Calculated properties

Crystal; Symmetry; Case; Theory; Remark; Result
SiO2 in a low-density amorphous state; -; one CH4 molecule, at the minimum-energy site of one simulation cell, centre 3.2 Å from the closest atom of the guest-free glass, closest contact H···O = 2.68 Å; r2SCAN+rVV10; "not checked against measurements; the glass is a bond-switching model"; "solution energy (relative to the free gas, negative if bound) -0.30 eV; ZPE correction to E_sol 0.05 eV"
Ti2CN; I41/amd; Al_Ti, chemically ordered alloy; optB86b-vdW on r2SCAN geometries; not checked against measurements; Al impurity formation energy, referenced to bulk Al and bulk Ti 2.24 eV
interstitially incorporated Ir in amorphous Cu50Zr50; -; relaxed from the largest voids, site-averaged; PBEsol on r2SCAN geometries; "not checked against measurements; a learned potential made the glass"; solution energy referenced to bulk Ir -1.13 eV
RhSi; Pnma; N trapped at a vacancy of Rh, N next to 3 Si and 1 Rh, including the vacancy's formation, N taken from N2 gas, removed Rh referred to the pure element; RPBE on rescaled r2SCAN geometries; not checked against measurements; "solution energy E_sol excluding zero-point energy 3.11 eV; solution energy E_sol with r²SCAN ZPE 3.14 eV"
interstitially incorporated W in amorphous Cu50Ta50; -; relaxed from the largest voids, site-averaged; RPBE on r2SCAN geometries; "not checked against measurements; a learned potential made the glass"; "solution energy referenced to bulk W 1.23 eV; dissolution energy at the saddle point of the lowest-barrier hop, relative to bulk W 2.39 eV"
single Zn impurity atom in a bond-switched amorphous SiO2 network at ordinary density; -; q = +1, midgap Fermi level, mean over the most stable site in each supercell; r2SCAN+rVV10 on r2SCAN geometries; "not checked against measurements; the glass is a bond-switching model"; "solution energy referenced to bulk Zn 2.03 eV; E_sol vs. isolated Zn atom 0.34 eV"
RuSi; Pm-3m; F_i, lowest-energy site, F coordinated by 1 Si, host Si displaced off-lattice, F referenced to HF with H2 as by-product; PBEsol on rescaled r2SCAN geometries; not checked against measurements; "solution energy E_sol excluding zero-point energy 5.43 eV; solution energy E_sol with r²SCAN ZPE 5.40 eV"
amorphous SiCN:H dielectric whose H atomic fraction is 39% (represented by Si36N22C28H54); -; one Ne atom, at the minimum-energy site of one simulation cell, centre 2.54 Å from the closest atom of the guest-free glass, closest contact Ne···H = 2.55 Å; r2SCAN+rVV10; "not checked against measurements; the glass is a bond-switching model"; "solution energy (relative to the free gas, negative if bound) -0.15 eV; ZPE correction to E_sol 0.01 eV"